Calculated properties

splitting of chemisorbed Mo(CH3NCH2) into a molybdenum adatom and adsorbed CH3NCH2 on Mo(321) by harmonic transition-state theory on RPBE//rev-vdW-DF2 (remark: an earlier saddle may be higher) → base-10 logarithm of the forward reaction rate constant in s⁻¹ at 200 °C 9.3, base-10 logarithm of the forward reaction rate constant in s⁻¹ at 300 °C 9.9, base-10 logarithm of the forward reaction rate constant in s⁻¹ at 400 °C 10.4, log10(k_rev/s⁻¹) at 300 °C, per site at unit coverages 10.7
CH3O(a) → HCHO(a) + H(a) on the Ru(10-15) facet by harmonic transition-state theory on rev-vdW-DF2 (remark: this method missed its lab check on barriers) → base-10 logarithm of the forward reaction rate constant in s⁻¹ at 200 °C 8.2, base-10 logarithm of the forward reaction rate constant in s⁻¹ at 300 °C 8.9, base-10 logarithm of the forward reaction rate constant in s⁻¹ at 400 °C 9.4, log10(k_rev/s⁻¹) at 300 °C, per site at unit coverages 7.1
CH3CH2CH2CH3(a) → CH3CH2CH2CH2(a) + H(a) on the Rh(111) facet by harmonic transition-state theory on r2SCAN+rVV10//rev-vdW-DF2 (remark: the same calculation in rev-vdW-DF2 missed its lab check on barriers; the slab's lower magnetic state isn't used) → base-10 logarithm of the forward reaction rate constant in s⁻¹ at 200 °C 7.0, base-10 logarithm of the forward reaction rate constant in s⁻¹ at 300 °C 7.9, base-10 logarithm of the forward reaction rate constant in s⁻¹ at 400 °C 8.6, log10(k_rev/s⁻¹) at 300 °C, per site at unit coverages 7.4, base-10 logarithm of the reactive sticking coefficient at 300 °C -1.2